Computed values

Q: What does TASK give for aluminum substituting for zirconium near the interface of amorphous ZrO₂ on amorphous Al₂O₃ (layer: amorphous ZrO₂, distance from interface 1: 0.7 Å, bonded atoms: 7 O) (remark: one site in one model; includes a wider rearrangement of the stack; involves a charge at which the stack's own anions bond to each other; the same calculation in HSE06 missed its lab check)?
A: The transition level above valence band of amorphous ZrO2 (+1/-1) is 0.12 eV.